Simulation summary

- ordered PbZnSe1.75Te0.25 (P3m1): LDA (remark: doubtful: the gap is so narrow that the bands may be crossed or inverted) calculated smallest direct gap 0.585 eV
- C16H4F6P2O2 (P-1): DD-RSH-CAM calculated smallest direct gap 3.110 eV
- Hg3ZnS2Se2 (P3m1), +1% uniaxial strain along [1-100], other dimensions held: LAK (remark: doubtful: the gap is so narrow that the bands may be crossed or inverted) calculated smallest direct gap 0.053 eV
- CsKSnF6 (P312): r2SCAN calculated smallest direct gap 6.412 eV
- WMo2Se4Te2 (P3m1), +1.2% uniaxial strain along [11-20]: r2SCAN+D3(BJ) calculated smallest direct gap 0.638 eV
- NaInSe2 (I-42d): SCAN0 calculated smallest direct gap 3.240 eV
- Sr4CuAuSb2 (P4/mmm): r2SCAN calculated smallest direct gap 0.624 eV
- Ti2SnSSe5 (P3m1), on the lattice of Hf2SnSSe5: TASK calculated smallest direct gap 0.514 eV
- C3H6N8O (P2_1/c), at 4 GPa: r2SCANh calculated smallest direct gap 3.842 eV
- C6H3Cl2NO2 (P2_1/m), at 4 GPa: GW (G0W0 from r2SCAN) calculated smallest direct gap 4.606 eV
- RaP2O6 (P-31m), on the lattice of RaAs2O6: MS-PBEl calculated smallest direct gap 3.841 eV
- BaCdS2O8 (R-3): HSE06 calculated smallest direct gap 6.707 eV